DFT results

Bi8 La10 O27 (space group #1) by DFT-r2SCAN → atomic volume 18.2 Å³/atom
Au1 In1 Se2 (space group #166) by DFT-HSE06 → atomic volume 27.7 Å³/atom